Calculated properties

Q: What does AM05+U give for TiSi2O6 [C222] (P2 order with 33% unlike pairs) (remark: doubtful: it includes the strain energy of another functional's geometry)?
A: The total energy minus that of the C222 configuration in which 67% of pairs are unlike is 16.91 meV per atom.